Calculated properties

At the DFT (r2SCAN) level, PdLaCaSi2 in C2/m, No. 12 shows an absorption of a small sphere in water (400 to 700 nm) of 19 μm²/μm³ and an absorption of a small sphere in water (700 to 1350 nm) of 6.9 μm²/μm³.

According to DFT (r2SCAN), Ga2Zn3 in R-3m, No. 166 has an absorption of a small sphere in water (400 to 700 nm) of 2.8 μm²/μm³ and an absorption of a small sphere in water (700 to 1350 nm) of 0.77 μm²/μm³.

At the DFT (r2SCAN) level, Ga2PtY5 in I4/mcm, No. 140 shows an absorption of a small sphere in water (400 to 700 nm) of 27 μm²/μm³ and an absorption of a small sphere in water (700 to 1350 nm) of 5.2 μm²/μm³.

At the DFT (r2SCAN) level, SnZn2Ti in P4/mmm, No. 123 shows an absorption of a small sphere in water (400 to 700 nm) of 11 μm²/μm³ and an absorption of a small sphere in water (700 to 1350 nm) of 5.4 μm²/μm³.

At the r²SCAN+rVV10 level, ScCuRbSe3 in Cmcm, No. 63 shows an absorption of a small sphere in water (400 to 700 nm) of 6.3 μm²/μm³ and an absorption of a small sphere in water (700 to 1350 nm) of 16 μm²/μm³.

According to DFT (r2SCAN), tyrrellite (Co2CuSe4) has an absorption of a small sphere in water (400 to 700 nm) of 16 μm²/μm³ and an absorption of a small sphere in water (700 to 1350 nm) of 5.8 μm²/μm³.

According to DFT (r2SCAN), SrAcPd2 in Amm2 has an absorption of a small sphere in water (400 to 700 nm) of 20 μm²/μm³ and an absorption of a small sphere in water (700 to 1350 nm) of 8.1 μm²/μm³.

At the DFT (r2SCAN) level, IrZnGe2 in Cmcm shows an absorption of a small sphere in water (400 to 700 nm) of 11 μm²/μm³ and an absorption of a small sphere in water (700 to 1350 nm) of 4.9 μm²/μm³.

At the DFT (r2SCAN) level, PrOs4As12 in Im-3 shows an absorption of a small sphere in water (400 to 700 nm) of 6.3 μm²/μm³ and an absorption of a small sphere in water (700 to 1350 nm) of 1.9 μm²/μm³.

At the DFT (r2SCAN) level, W2V2Ta in R-3m, No. 166 shows an absorption of a small sphere in water (400 to 700 nm) of 12 μm²/μm³ and an absorption of a small sphere in water (700 to 1350 nm) of 4.2 μm²/μm³.

At the DFT (r2SCAN) level, SrRuOsP2 in I-4m2 shows an absorption of a small sphere in water (400 to 700 nm) of 16 μm²/μm³ and an absorption of a small sphere in water (700 to 1350 nm) of 6.7 μm²/μm³.

At the DFT (r2SCAN) level, Ni4LaSrSi2 in P-6m2, No. 187 shows an absorption of a small sphere in water (400 to 700 nm) of 23 μm²/μm³ and an absorption of a small sphere in water (700 to 1350 nm) of 6.5 μm²/μm³.

At the r²SCAN+rVV10 level, Y6SbTe3Se2 in C2/m, No. 12 shows an absorption of a small sphere in water (400 to 700 nm) of 22 μm²/μm³ and an absorption of a small sphere in water (700 to 1350 nm) of 15 μm²/μm³.

At the DFT (r2SCAN) level, GaPd5Mg2Si2 in P4/mbm, No. 127 shows an absorption of a small sphere in water (400 to 700 nm) of 24 μm²/μm³ and an absorption of a small sphere in water (700 to 1350 nm) of 5.2 μm²/μm³.

According to r²SCAN+rVV10, HgSe in Pmmn, No. 59 has an absorption of a small sphere in water (400 to 700 nm) of 11 μm²/μm³ and an absorption of a small sphere in water (700 to 1350 nm) of 2.0 μm²/μm³.

According to DFT (r2SCAN), Ni3Ca3Si2 in Pnma, No. 62 has an absorption of a small sphere in water (400 to 700 nm) of 31 μm²/μm³ and an absorption of a small sphere in water (700 to 1350 nm) of 6.3 μm²/μm³.